Simulation summary

| crystal | case | method | remark | result |
|---|---|---|---|---|
| P in place of Ge or Si at the interface of CoSi2(001) on Si0.5Ge0.5(001) | 0.81×10¹⁴ per cm² | r²SCAN | an idealized interface; this method failed its lab check | n-type SBH modulation by the interfacial dopant, relative to the undoped contact -0.12 eV |
| cubic HoTl (110)/cubic V (110) | - | r2SCAN+rVV10 | - | ideal work of separation (W_sep) 2.96 J/m²; shortest interfacial contact distance 2.74 Å; work function of HoTl minus that of V -1.14 eV |
| tetragonal AuBr (001)/tetragonal Ca4Sb2O (001) | - | r2SCAN+rVV10 | - | ideal work of separation (W_sep) 0.30 J/m²; shortest interfacial contact distance 3.18 Å; interfacial dipole 0.28 eV |
| magnesium occupying germanium or silicon sites at the interface of silicon grown on (001)-oriented Si0.75Ge0.25 | 1.66×10¹⁴ per cm² | r²SCAN | the alloy is an ordered stand-in | segregation energy E_seg from the Si0.75Ge0.25 interior -0.06 eV; dopant segregation energy (interface minus Si bulk) -0.26 eV; dopant energy in bulk Si relative to bulk Si0.75Ge0.25 0.20 eV |
| Ga in place of Si at the interface of ZrSi(001) on Si(111) | 1.95×10¹⁴ per cm² | HSE06 | the contact is strongly strained; an idealized interface; the same calculation in r2SCAN failed its lab check | relative energy when substituting for Si in the bulk-like region of Si (main interface site = 0) 1.08 eV; ΔE (substituting for Si in Si atomic layer 3, relative to the main interface site) 0.54 eV; substitutional impurity energy in the second atomic plane of silicon, referenced to the principal interface site 0.00 eV; energy at the Si site in bulk ZrSi relative to the main interface site 0.70 eV |
| AlSb–Ga0.375In0.625As heterointerface on InAs(001) | - | HSE06 with spin–orbit coupling | - | conduction-band offset (Ga0.375In0.625As minus AlSb) -1.318 eV; valence-band offset (AlSb minus Ga0.375In0.625As) 0.096 eV; calculated energy gap of AlSb 1.419 eV; calculated energy gap of Ga0.375In0.625As 0.197 eV |
| Pt in place of Er at the interface of Er3Si5(11-21) on Si(001) | 1.69×10¹⁴ per cm² | r²SCAN | another sort of site lies lower; an idealized interface; this method failed its lab check | segregation energy E_seg from the Er3Si5 interior -0.45 eV; n-type SBH modulation by the interfacial dopant, relative to the undoped contact 0.07 eV |
| crystalline MoTaN2/amorphous Al2O3 interface, with 2 interfacial O atoms per nm² | - | r²SCAN | a learned potential made the glass | electrode work function (WF) after interface cleavage 4.657 eV; work of separation W_sep without relaxation 2.876 J/m² |
| amorphous P0.7Ta0.3O2.5 on GaN | - | r2SCAN with hybrid band edges | a learned potential made the glass; this method failed a lab check: barrier for electrons | conduction-band offset (P0.7Ta0.3O2.5 minus GaN) 3.193 eV |
| SrZrO3–Pb0.5Ba0.5HfO3 heterointerface on Pb0.5Ba0.5HfO3(001) | - | a dielectric-dependent hybrid with spin–orbit coupling | - | valence-band offset (SrZrO3 minus Pb0.5Ba0.5HfO3) -0.760 eV; calculated energy gap of SrZrO3 5.905 eV; calculated energy gap of Pb0.5Ba0.5HfO3 4.485 eV |
| amorphous SiN0.19O1.71/Ge heterojunction | - | r²SCAN | a learned potential made the glass; this method failed its lab check | volumetric mass density of the gate dielectric 2.292 g/cm3; optical dielectric constant of the insulator 2.270 |
| Ca(111) on Ti-ended Ti2AlN(0001) (211 MAX structure) | - | r2SCAN+rVV10 | - | separation work 2.34 J/m²; min(W_sep, 2γ_metal) 1.12 J/m²; contact angle 0 deg; equilibrium interface separation deq 2.85 Å |
| orthorhombic KAuO2 (011)/orthorhombic BiF3 (010) | - | r2SCAN+rVV10 | - | ideal work of separation (W_sep) 0.67 J/m²; shortest interfacial contact distance 2.37 Å; interfacial dipole -1.52 eV |
| orthorhombic Sr3P4 (010) grown on trigonal HfSe2 (0001) | - | r2SCAN+rVV10 with HSE06 band edges | - | valence-band offset (Sr3P4 minus HfSe2) 0.28 eV; conduction-band offset (Sr3P4 minus HfSe2) 0.78 eV |
| CaMoO4 (112) covered by In (101) | - | r2SCAN+rVV10 with HSE06 band edges | - | n-SBH 0.54 eV |
| TiAl(101) on Ti2N(111) (anti-rutile structure) | - | r2SCAN+rVV10 | - | separation work 3.14 J/m²; min(W_sep, 2γ_metal) 3.14 J/m²; contact angle 58 deg; equilibrium interface separation deq 2.25 Å |